Computed values

Compound, Method, Remark, Migration barrier of the Ag vacancy [eV], Migration barrier of the Ag self-interstitial [eV]
Ag self-diffusion in bulk fcc Ag, PBEsol, the same calculation in r2SCAN missed its lab check, 0.72, 0.09